First-principles data

Formula & Symmetry & Case & measured & Functional & Remark & E$_f$ [eV/atom] \\
\hline
NbO$_8$Ta$_3$ & Immm, #71 & - & - & PBEsol & - & -2.68 \\
Ni$_2$Si$_2$Y & I4/mmm, #139 & - & - & PET-OMat-S (machine-learned potential) & - & -0.86 \\
CaO$_6$SrZr$_2$ & Pmm2, #25 & - & - & PW91 & doubtful: it includes the strain energy of another functional's geometry & -3.35 \\
Hf$_3$S$_6$Se$_2$Zr & Cm, #8 & - & - & vdW-DF-C09 & doubtful: it includes the strain energy of another functional's geometry & -1.78 \\
Al$_6$NbTa & C2/m, #12 & C2/m ordering, 83% unlike pairs & - & PBEsol & - & -0.38 \\
O$_6$Pb$_2$SiTi & Fm-3m, #225 & - & - & r2SCAN & doubtful: it includes the strain energy of another functional's geometry & -2.39 \\
W2Cr & P-3m1 & - & - & r2SCAN & doubtful: it includes the strain energy of another functional's geometry & 0.59 \\
Au$_8$S$_3$Se$_4$Te & P3m1, #156 & - & - & r2SCAN+D3(BJ) & - & 0.14 \\
Cd4HfSnO8 & P2/m & - & - & PBEsol & doubtful: it includes the strain energy of another functional's geometry & -1.74 \\
Mo$_2$PtSe$_2$Te$_4$ & P3m1, #156 & - & - & PBE & doubtful: it includes the strain energy of another functional's geometry & -0.14 \\
Ag3NbO4 & C2/c & - & - & LDA & doubtful: it includes the strain energy of another functional's geometry & -1.27 \\
Y2Sc4InN7 & R3m & - & - & LAK & doubtful: it includes the strain energy of another functional's geometry & -1.69 \\
Ge$_2$HfO$_8$Ti & Cm, #8 & - & - & PBE & - & -2.37 \\
F$_9$LaSc$_2$ & Cmmm, #65 & - & - & PET-MAD-S 1.6 (machine-learned potential) & - & -4.23 \\
LiMgGa2Ge2 & P3m1 & - & - & PBE & doubtful: it includes the strain energy of another functional's geometry & -0.10 \\
Ta5Al2C3 & R-3m & - & - & PBEsol & doubtful: it includes the strain energy of another functional's geometry & -0.61 \\
Co$_3$Cu & Cmmm, #65 & - & - & PBE & - & 0.12 \\
Sr2RuSnO6 & I4/m & - & - & r2SCAN & not the ground state & -2.22 \\
Cs2SiF6 & Fm-3m & - & formation enthalpy = -2801 kJ/mol (298 K) & PBE+D3 & - & -3.32 \\
S$_5$Se$_3$Sn$_4$ & Cm, #8 & - & - & PBEsol & - & -0.39 \\
AuCuO & Cmme, #67 & - & - & LDA & - & -0.29 \\
SSe$_2$Sn$_4$Te & Cm, #8 & - & - & PET-OMat-S (machine-learned potential) & - & -0.39 \\
AuInSe2 & I4/mcm & - & - & PET-OMAD-S (machine-learned potential) & - & 0.06 \\
InGaAs2 & P3m1 & - & - & SCAN & doubtful: it includes the strain energy of another functional's geometry & -0.31 \\